Computed values

We ran r2SCAN on NbCoRu2 in Amm2 and found that its G is 93 GPa and its tensile modulus is 248 GPa. We ran r2SCAN on SmCuAl in P-62m and found that its G is 37 GPa and its tensile modulus is 97 GPa.